DFT results

S at the Σ9 (221)[1-10] symmetric tilt grain boundary in bcc Mo (one solute atom per 0.89 nm²) was studied in r2SCAN (remark: this method missed its lab check), where its segregation energy from a substitutional site in bulk Mo (negative if bound) (most stable site) equals -2.70 eV.